We ran HSE06 on a (110) slab of NiZrHf₂ (P4/mmm) (d_slab = 6.7 Å) and found that its calculated VBM–CBM gap is 0.00 eV.
We ran HSEsol on a (100) slab of Al₄CuPt (C2/m) (d_slab = 20.2 Å) and found that its calculated VBM–CBM gap is 0.00 eV.